Computed values

formula, space group, case, method, remark, result, measured
A15 Nb3Os, "Pm-3n, No. 223", -, PET-OMAD-S (machine-learned potential), -, "polycrystalline longitudinal elastic wave velocity vl 5.342 km s⁻¹; speed of sound (shear waves, polycrystal) 2.814 km s⁻¹; θD from elastic constants 366.1 K", -
Cu3ScIn2O6, C2/m, -, DFT (PBEsol), doubtful: it relaxed to a cell whose proportions differ from the given one's by over 8%, formation enthalpy -1.58 eV/atom, -
HgZn3S3Te, "R3m, No. 160", under uniaxial strain of +1.6% in the [1-100] direction, DFT (r2SCAN), -, strain-induced change in total energy 0.887 meV/atom; stress along the uniaxial loading direction (positive for tension) 0.964 GPa, -
orthorhombic tridymite (silica), "C2221, No. 20", -2% isotropic strain within the (100) plane, hybrid DFT (HSE06), -, computed VBM–CBM gap 7.51 eV, "unstrained SiO2 (quartz, P3121): band gap 9.0 eV (approximate)"
Si2SeS3, "P-3m1, No. 164", -, r²SCAN+D3(BJ), -, computed VBM–CBM gap 1.34 eV, -
Cd3ZnSe4, "I-42m, No. 121", -, PET-OMAD-S (machine-learned potential), -, formation enthalpy -0.59 eV/atom, -
Pb4CdS3Se2, "I4mm, No. 107", +2.25% isotropic strain within the (110) plane, MACE-MPA-0 (machine-learned potential), -, frequency of the lowest Γ-point optical mode (negative values denote imaginary frequencies) -64.77 1/cm, -
PtSO4, I-4, -, DFT (PBEsol), doubtful, hole effective mass mh* harmonically averaged over directions 2.451 mₑ, -